Formula & Space group & System & Method & Remark & Result \\
\hline
trigonal Li1 S1 Tl1 & P3m1, no. 156 & - & RPA@r²SCAN & - & ΔH$_f$ -0.90 eV atom⁻¹ \\
tetragonal Br2 Cd1 Cl2 K2 & I4/mmm, no. 139 & on the lattice of Rb2CdCl2Br2 & HSE06 & without LO-TO splitting & highest phonon wavenumber at q = 0 (without LO–TO splitting) 219 cm^-1 \\